crystal, space group, measured, functional, density [g/cm³], energy above competing phases [meV/atom], cohesive energy [eV/atom]
ZnRe2O8, "P-3m1, no. 164", ZnRe2O8 (phase not stated): density = 5.46 g/cm³, r2SCAN, 5.24, -107, 5.32